DFT results

## Ba2O7Sb2 (space group Imma), (110) facet
r²SCAN results
remark: with the H2O split
adsorption energy of H2O: -2.26 eV

## Nd2O7Si2 (space group P21/c), (10-1) facet
r²SCAN results
adsorption energy of H2O: -1.12 eV

## BaCoNd2O5 (space group Immm), (013) facet
r2SCAN+U results
remark: with the H2O split
adsorption energy of H2O: -1.64 eV